DFT results

Task: estimate the HSE12 result for Zn4HgSTe4 (space group R3m).
Answer: electron effective mass 0.14 m_e

Q: What does DFT (LDA) give for the Pt-Ni-Cu compound PtNiCu2 (space group I4/mmm)?
A: The volume is 12 Å³/atom.

Q: What does DFT (LDA) give for PbHg3Te4 (lead mercury telluride) (space group P-43m)?
A: The volume is 37 Å³/atom.

Task: estimate the r2SCAN+D3(BJ) result for AgH4MoNSe4 (space group I-4).
Answer: hole mass (harmonic mean over directions) 1.066 m_e